Simulation summary

amorphous In-Ga oxide (In:Ga = 1:5), H atom (neighbours Ga at 1.57 Å (which has 4 O), In at 2.08 Å (5 O); nearest O at 2.54 and 2.56 Å) at interstitial H (charge -1; as H on metal; nearest metals Ga at 1.6 Å, In at 2.1 Å, Ga at 3.0 Å, Ga at 3.0 Å and Ga at 3.3 Å) | LAK on r2SCAN geometries (remark: such values missed their lab check, which had only other elements; a learned potential made the glass; usually not the lowest form at this charge) | ²H quadrupolar coupling constant (C_Q) 0.076 MHz | η (EFG) 0.41
amorphous ternary oxide containing indium and zinc in a mole ratio of 1 to 2, H atom (of a hydroxyl; nearest O at 0.969 and 2.44 Å; its O has Zn at 2.05 Å (which has 4 O), Zn at 2.10 Å (5 O), In at 2.30 Å (6 O)) at interstitial H (charge +1; as a hydroxyl; nearest metals Zn at 2.4 Å, Zn at 2.5 Å, Zn at 2.6 Å, Zn at 2.7 Å and In at 2.7 Å) | LAK on r2SCAN geometries (remark: such values missed their lab check, which had only other elements; a learned potential made the glass) | ²H quadrupolar coupling constant (C_Q) 0.296 MHz | η (EFG) 0.02
amorphous indium gallium zinc oxide with an atomic ratio of In:Ga:Zn = 1:4:1, H atom (of a hydroxyl; nearest O at 0.984 and 1.92 Å; its O has Ga at 1.95 Å (which has 4 O), Zn at 2.23 Å (5 O), In at 2.42 Å (5 O)) at an O vacancy holding two H (charge +2; as one H on metal and a hydroxyl; the missing O was bonded to 1 In, 1 Ga and 1 Zn; nearest metals Ga at 2.0 Å, In at 2.2 Å, Zn at 2.2 Å, Ga at 3.2 Å and Ga at 3.8 Å) | HSE06 on r2SCAN geometries (remark: such values missed their lab check, which had only other elements; a learned potential made the glass) | ²H quadrupolar coupling constant (C_Q) 0.237 MHz | η (EFG) 0.04
amorphous indium gallium zinc oxide with an atomic ratio of In:Ga:Zn = 3:2:1, H atom (neighbours Ga at 1.59 Å (which has 4 O), Ga at 1.96 Å (3 O); nearest O at 2.49 and 2.53 Å) at an O vacancy holding one H (charge -1; as H on metal; the missing O was bonded to 2 In and 2 Ga; nearest metals Ga at 1.6 Å, In at 2.1 Å, Ga at 2.2 Å, In at 2.8 Å and Zn at 3.4 Å) | r²SCAN (remark: such values missed their lab check, which had only other elements; a learned potential made the glass; it may ionize in a larger cell; metals trap two of the electrons, and in HSE06 such forms are almost never as stable as charge +1) | ²H quadrupolar coupling constant (C_Q) 0.077 MHz | η (EFG) 0.18
amorphous indium gallium zinc oxide with an atomic ratio of In:Ga:Zn = 1:3:2, H atom (neighbours Ga at 1.55 Å (which has 3 O); nearest O at 2.49 and 2.52 Å) at an O vacancy with one H 3.9 Å away (charge -1; as H on metal; the missing O was bonded to 2 Ga and 1 Zn; the metals nearest to the vacant site are Zn at 1.2 Å, Ga at 1.8 Å, Ga at 2.2 Å, Zn at 3.1 Å and Zn at 3.6 Å) | HSE06 on r2SCAN geometries (remark: such values missed their lab check, which had only other elements; a learned potential made the glass; metals trap two of the electrons, and in HSE06 such forms are almost never as stable as charge +1; includes a lasting rearrangement of the glass) | ²H quadrupolar coupling constant (C_Q) 0.077 MHz | η (EFG) 0.10
amorphous ternary oxide containing indium and zinc in a mole ratio of 5 to 1, H atom (neighbours Zn at 1.62 Å (which has 3 O), In at 1.90 Å (5 O); nearest O at 2.72 and 2.77 Å) at an O vacancy holding one H (charge +1; as H on metal; the missing O was bonded to 2 In and 1 Zn; nearest metals Zn at 1.9 Å, In at 2.2 Å, In at 2.6 Å, Zn at 2.7 Å and In at 3.3 Å) | r²SCAN (remark: such values missed their lab check, which had only other elements; a learned potential made the glass; includes a lasting rearrangement of the glass) | ²H quadrupolar coupling constant (C_Q) 0.068 MHz | η (EFG) 0.36
amorphous indium gallium zinc oxide with an atomic ratio of In:Ga:Zn = 4:1:1, H atom (of a hydroxyl; nearest O at 0.969 and 2.60 Å; its O has Zn at 2.06 Å (which has 4 O), Zn at 2.18 Å (4 O), In at 2.35 Å (6 O)) at an O vacancy holding two H (charge +2; as one H on metal and a hydroxyl; the missing O was bonded to 3 In and 1 Zn; nearest metals In at 2.1 Å, In at 2.3 Å, Zn at 2.3 Å, In at 2.6 Å and Ga at 3.3 Å) | HSE06 on r2SCAN geometries (remark: such values missed their lab check, which had only other elements; a learned potential made the glass) | ²H quadrupolar coupling constant (C_Q) 0.302 MHz | η (EFG) 0.02
amorphous ternary oxide containing indium and gallium in a mole ratio of 3 to 1, H atom (of a hydroxyl; nearest O at 1.028 and 1.59 Å; its O has In at 2.15 Å (which has 3 O), In at 2.20 Å (6 O)) at interstitial H (charge -1; as a hydroxyl; nearest metals In at 2.6 Å, In at 2.6 Å, In at 2.9 Å, In at 3.2 Å and In at 3.5 Å) | r²SCAN (remark: such values missed their lab check, which had only other elements; a learned potential made the glass; metals trap two of the electrons, and in HSE06 such forms are almost never as stable as charge +1) | ²H quadrupolar coupling constant (C_Q) 0.143 MHz | η (EFG) 0.19
amorphous indium gallium zinc oxide with an atomic ratio of In:Ga:Zn = 2:1:2, H atom (of a hydroxyl; nearest O at 0.968 and 2.09 Å; its O has Zn at 2.03 Å (which has 5 O), Zn at 2.20 Å (4 O), In at 2.28 Å (5 O)) at interstitial H (charge +1; as a hydroxyl; nearest metals Zn at 2.5 Å, Zn at 2.6 Å, In at 2.8 Å, In at 2.8 Å and In at 3.2 Å) | LAK on r2SCAN geometries (remark: such values missed their lab check, which had only other elements; a learned potential made the glass; includes a lasting rearrangement of the glass) | ²H quadrupolar coupling constant (C_Q) 0.293 MHz | η (EFG) 0.01
amorphous In-Ga oxide (In:Ga = 2:1), H atom (of a hydroxyl; nearest O at 1.011 and 1.57 Å; its O has Ga at 1.93 Å (which has 6 O), In at 2.08 Å (5 O)) at an O vacancy holding two H (charge +2; as one H on metal and a hydroxyl; the missing O was bonded to 2 In and 2 Ga; nearest metals Ga at 1.8 Å, Ga at 1.9 Å, In at 2.7 Å, In at 3.2 Å and Ga at 3.5 Å) | LAK on r2SCAN geometries (remark: such values missed their lab check, which had only other elements; a learned potential made the glass; includes a lasting rearrangement of the glass) | ²H quadrupolar coupling constant (C_Q) 0.162 MHz | η (EFG) 0.09
amorphous indium gallium zinc oxide with an atomic ratio of In:Ga:Zn = 5:1:6, H atom (of a hydroxyl; nearest O at 0.974 and 2.11 Å; its O has Zn at 2.01 Å (which has 4 O), Zn at 2.08 Å (4 O), Zn at 2.14 Å (5 O)) at interstitial H (charge +1; as a hydroxyl; nearest metals Zn at 2.5 Å, Zn at 2.5 Å, Zn at 2.5 Å, Zn at 2.6 Å and Zn at 2.8 Å) | r²SCAN (remark: such values missed their lab check, which had only other elements; a learned potential made the glass; includes a lasting rearrangement of the glass) | ²H quadrupolar coupling constant (C_Q) 0.273 MHz | η (EFG) 0.01
amorphous ternary oxide containing indium and zinc in a mole ratio of 1 to 5, H atom (of a hydroxyl; nearest O at 0.982 and 1.84 Å; its O has Zn at 1.93 Å (which has 4 O), Zn at 1.97 Å (4 O)) at interstitial H (charge +1; as a hydroxyl; nearest metals Zn at 2.4 Å, Zn at 2.6 Å, Zn at 2.6 Å, Zn at 2.8 Å and Zn at 2.9 Å) | HSE06 on r2SCAN geometries (remark: such values missed their lab check, which had only other elements; a learned potential made the glass; includes a lasting rearrangement of the glass) | ²H quadrupolar coupling constant (C_Q) 0.240 MHz | η (EFG) 0.05
amorphous In-Ga oxide (In:Ga = 1:2), H atom (of a hydroxyl; nearest O at 1.034 and 1.45 Å; its O has Ga at 2.06 Å (which has 6 O), Ga at 2.08 Å (4 O), In at 2.23 Å (6 O)) at interstitial H (charge -1; as a hydroxyl; nearest metals In at 2.5 Å, In at 2.5 Å, Ga at 2.5 Å, Ga at 2.6 Å and In at 2.6 Å) | r²SCAN (remark: such values missed their lab check, which had only other elements; a learned potential made the glass; metals trap two of the electrons, and in HSE06 such forms are almost never as stable as charge +1) | ²H quadrupolar coupling constant (C_Q) 0.122 MHz | η (EFG) 0.07
amorphous In-Ga-Zn oxide (In:Ga:Zn = 1:3:6), H atom (neighbours Zn at 1.57 Å (which has 3 O), Zn at 1.84 Å (4 O); nearest O at 2.30 and 2.60 Å) at interstitial H (charge -1; as H on metal; nearest metals Zn at 1.6 Å, Zn at 1.8 Å, Zn at 2.6 Å, Ga at 2.9 Å and Ga at 3.4 Å) | HSE06 on r2SCAN geometries (remark: such values missed their lab check, which had only other elements; a learned potential made the glass; usually not the lowest form at this charge; includes a lasting rearrangement of the glass) | ²H quadrupolar coupling constant (C_Q) 0.057 MHz | η (EFG) 0.61
amorphous ternary oxide containing indium and zinc in a mole ratio of 1 to 1, H atom (of a hydroxyl; nearest O at 1.013 and 1.52 Å; its O has In at 2.08 Å (which has 5 O), In at 2.32 Å (6 O), In at 2.39 Å (6 O)) at interstitial H (charge +1; as a hydroxyl; nearest metals Zn at 2.5 Å, In at 2.6 Å, In at 2.6 Å, In at 2.7 Å and In at 3.1 Å) | r²SCAN (remark: such values missed their lab check, which had only other elements; a learned potential made the glass; includes a lasting rearrangement of the glass) | ²H quadrupolar coupling constant (C_Q) 0.160 MHz | η (EFG) 0.10
amorphous indium gallium zinc oxide with an atomic ratio of In:Ga:Zn = 2:1:3, H atom (neighbours Zn at 1.70 Å (which has 3 O), Zn at 1.80 Å (4 O); nearest O at 2.60 and 2.61 Å; H at 1.62 Å) at two interstitial H from a split H2 (charge 0; as one H on metal and a hydroxyl; the metals nearest to either H are Zn at 1.7 Å, Zn at 1.8 Å, Zn at 2.2 Å, In at 2.6 Å and In at 2.8 Å) | HSE06 on r2SCAN geometries (remark: such values missed their lab check, which had only other elements; a learned potential made the glass) | ²H quadrupolar coupling constant (C_Q) 0.051 MHz | η (EFG) 0.36
amorphous In-Ga-Zn oxide (In:Ga:Zn = 2:3:1), H atom (neighbours Ga at 1.63 Å (which has 4 O), In at 2.06 Å (5 O); nearest O at 2.39 and 2.68 Å) at an O vacancy with one H 2.9 Å away (charge -1; as H on metal; the missing O was bonded to 2 In and 2 Ga; the metals nearest to the vacant site are Zn at 0.9 Å, In at 2.2 Å, In at 2.4 Å, Ga at 2.6 Å and Zn at 3.4 Å) | LAK on r2SCAN geometries (remark: such values missed their lab check, which had only other elements; a learned potential made the glass; metals trap two of the electrons, and in HSE06 such forms are almost never as stable as charge +1) | ²H quadrupolar coupling constant (C_Q) 0.060 MHz | η (EFG) 0.40
amorphous indium gallium zinc oxide with an atomic ratio of In:Ga:Zn = 10:1:1, H atom (neighbours In at 1.74 Å (which has 4 O); nearest O at 2.74 and 2.76 Å) at an O vacancy holding one H (charge -1; as H on metal; the missing O was bonded to 4 In; nearest metals In at 2.0 Å, In at 2.0 Å, In at 2.5 Å, In at 2.5 Å and Zn at 3.4 Å) | HSE06 on r2SCAN geometries (remark: such values missed their lab check, which had only other elements; a learned potential made the glass; it may ionize in a larger cell; metals trap two of the electrons, and in HSE06 such forms are almost never as stable as charge +1) | ²H quadrupolar coupling constant (C_Q) 0.059 MHz | η (EFG) 0.07
amorphous indium gallium zinc oxide with an atomic ratio of In:Ga:Zn = 3:1:1, H atom (neighbours In at 1.84 Å (which has 5 O), In at 1.97 Å (5 O), In at 2.38 Å (5 O); nearest O at 2.35 and 2.51 Å) at an O vacancy with one H 3.6 Å away (charge -1; as H on metal; the missing O was bonded to 3 In; the metals nearest to the vacant site are Ga at 1.7 Å, In at 1.7 Å, In at 2.3 Å, In at 3.1 Å and In at 3.1 Å) | LAK on r2SCAN geometries (remark: such values missed their lab check, which had only other elements; a learned potential made the glass; it may ionize in a larger cell; metals trap two of the electrons, and in HSE06 such forms are almost never as stable as charge +1) | ²H quadrupolar coupling constant (C_Q) 0.047 MHz | η (EFG) 0.75
amorphous ternary oxide containing gallium and zinc in a mole ratio of 5 to 1, H atom (neighbours Zn at 1.70 Å (which has 3 O), Ga at 1.73 Å (4 O); nearest O at 2.35 and 2.50 Å) at interstitial H (charge -1; as H on metal; nearest metals Zn at 1.7 Å, Ga at 1.7 Å, Ga at 2.6 Å, Ga at 2.6 Å and Ga at 3.3 Å) | r²SCAN (remark: such values missed their lab check, which had only other elements; a learned potential made the glass; usually not the lowest form at this charge) | ²H quadrupolar coupling constant (C_Q) 0.055 MHz | η (EFG) 0.40
Ga2O3 (amorphous), H atom (of a hydroxyl; nearest O at 0.992 and 1.70 Å; its O has Ga at 1.96 Å (which has 5 O), Ga at 2.05 Å (6 O), Ga at 2.14 Å (5 O)) at interstitial H (charge +1; as a hydroxyl; nearest metals Ga at 2.4 Å, Ga at 2.4 Å, Ga at 2.5 Å, Ga at 2.5 Å and Ga at 2.6 Å) | r²SCAN (remark: such values missed their lab check, which had only other elements; a learned potential made the glass) | ²H quadrupolar coupling constant (C_Q) 0.207 MHz | η (EFG) 0.03
amorphous ternary oxide containing gallium and zinc in a mole ratio of 1 to 5, H atom (neighbours Zn at 1.72 Å (which has 2 O), Zn at 1.80 Å (3 O); nearest O at 2.75 and 2.79 Å) at an O vacancy holding one H (charge -1; as H on metal; the missing O was bonded to 4 Zn; nearest metals Zn at 1.6 Å, Zn at 1.8 Å, Zn at 1.8 Å, Zn at 2.5 Å and Zn at 3.4 Å) | HSE06 on r2SCAN geometries (remark: such values missed their lab check, which had only other elements; a learned potential made the glass; metals trap two of the electrons, and in HSE06 such forms are almost never as stable as charge +1) | ²H quadrupolar coupling constant (C_Q) 0.066 MHz | η (EFG) 0.12
amorphous ternary oxide containing indium and gallium in a mole ratio of 1 to 1, H atom (neighbours Ga at 1.74 Å (which has 4 O), In at 1.91 Å (5 O); nearest O at 2.36 and 2.38 Å) at interstitial H (charge -1; as H on metal; nearest metals Ga at 1.7 Å, In at 1.9 Å, Ga at 2.9 Å, Ga at 3.0 Å and In at 3.5 Å) | r²SCAN (remark: such values missed their lab check, which had only other elements; a learned potential made the glass; usually not the lowest form at this charge) | ²H quadrupolar coupling constant (C_Q) 0.042 MHz | η (EFG) 0.70
amorphous ternary oxide containing indium and zinc in a mole ratio of 2 to 1, H atom (of a hydroxyl; nearest O at 0.978 and 2.09 Å; its O has In at 2.19 Å (which has 5 O), In at 2.28 Å (6 O), In at 2.32 Å (5 O)) at interstitial H (charge -1; as a hydroxyl; nearest metals In at 2.4 Å, In at 2.7 Å, In at 2.7 Å, In at 3.3 Å and In at 3.4 Å) | LAK on r2SCAN geometries (remark: such values missed their lab check, which had only other elements; a learned potential made the glass; it may ionize in a larger cell; metals trap two of the electrons, and in HSE06 such forms are almost never as stable as charge +1) | ²H quadrupolar coupling constant (C_Q) 0.263 MHz | η (EFG) 0.05
amorphous ternary oxide containing gallium and zinc in a mole ratio of 2 to 1, H atom (of a hydroxyl; nearest O at 0.973 and 2.04 Å; its O has Zn at 2.03 Å (which has 4 O), Ga at 2.09 Å (5 O), Zn at 2.09 Å (4 O)) at interstitial H (charge +1; as a hydroxyl; nearest metals Ga at 2.3 Å, Zn at 2.5 Å, Zn at 2.5 Å, Ga at 2.9 Å and Ga at 3.1 Å) | HSE06 on r2SCAN geometries (remark: such values missed their lab check, which had only other elements; a learned potential made the glass) | ²H quadrupolar coupling constant (C_Q) 0.278 MHz | η (EFG) 0.03
amorphous Ga-Zn oxide (Ga:Zn = 1:2), H atom (neighbours Zn at 1.66 Å (which has 3 O), Zn at 1.69 Å (2 O); nearest O at 2.63 and 2.93 Å) at an O vacancy holding one H (charge -1; as H on metal; the missing O was bonded to 1 Ga and 2 Zn; nearest metals Zn at 1.4 Å, Ga at 1.6 Å, Zn at 2.3 Å, Zn at 3.2 Å and Zn at 3.3 Å) | HSE06 on r2SCAN geometries (remark: such values missed their lab check, which had only other elements; a learned potential made the glass; metals trap two of the electrons, and in HSE06 such forms are almost never as stable as charge +1) | ²H quadrupolar coupling constant (C_Q) 0.065 MHz | η (EFG) 0.42
InGaZnO4 (amorphous), H atom (neighbours Zn at 1.77 Å (which has 4 O), In at 1.85 Å (4 O); nearest O at 2.45 and 2.54 Å) at an O vacancy holding one H (charge -1; as H on metal; the missing O was bonded to 2 In, 1 Ga and 1 Zn; nearest metals In at 1.8 Å, Zn at 1.9 Å, Ga at 2.3 Å, In at 2.6 Å and Zn at 3.0 Å) | LAK on r2SCAN geometries (remark: such values missed their lab check, which had only other elements; a learned potential made the glass; it may ionize in a larger cell; metals trap two of the electrons, and in HSE06 such forms are almost never as stable as charge +1) | ²H quadrupolar coupling constant (C_Q) 0.041 MHz | η (EFG) 0.83
amorphous In-Zn oxide (In:Zn = 1:3), H atom (neighbours In at 1.76 Å (which has 4 O); nearest O at 2.56 and 2.76 Å) at interstitial H (charge -1; as H on metal; nearest metals In at 1.8 Å, Zn at 2.5 Å, Zn at 2.6 Å, Zn at 2.7 Å and Zn at 3.2 Å) | LAK on r2SCAN geometries (remark: such values missed their lab check, which had only other elements; a learned potential made the glass; usually not the lowest form at this charge) | ²H quadrupolar coupling constant (C_Q) 0.057 MHz | η (EFG) 0.13
amorphous indium gallium zinc oxide with an atomic ratio of In:Ga:Zn = 5:1:3, H atom (neighbours In at 1.79 Å (which has 4 O), In at 2.08 Å (5 O); nearest O at 2.77 and 2.84 Å) at an O vacancy holding two H (charge +2; as one H on metal and a hydroxyl; the missing O was bonded to 2 In, 1 Ga and 1 Zn; nearest metals In at 2.2 Å, Zn at 2.2 Å, In at 2.3 Å, Ga at 2.3 Å and In at 3.4 Å) | r²SCAN (remark: such values missed their lab check, which had only other elements; a learned potential made the glass) | ²H quadrupolar coupling constant (C_Q) 0.062 MHz | η (EFG) 0.11
In2O3 (amorphous), H atom (of a hydroxyl; nearest O at 0.973 and 2.18 Å; its O has In at 2.19 Å (which has 6 O), In at 2.27 Å (6 O), In at 2.29 Å (5 O)) at interstitial H (charge -1; as a hydroxyl; nearest metals In at 2.6 Å, In at 2.7 Å, In at 2.7 Å, In at 2.9 Å and In at 3.5 Å) | r²SCAN (remark: such values missed their lab check, which had only other elements; a learned potential made the glass; it may ionize in a larger cell; metals trap two of the electrons, and in HSE06 such forms are almost never as stable as charge +1; includes a lasting rearrangement of the glass) | ²H quadrupolar coupling constant (C_Q) 0.275 MHz | η (EFG) 0.00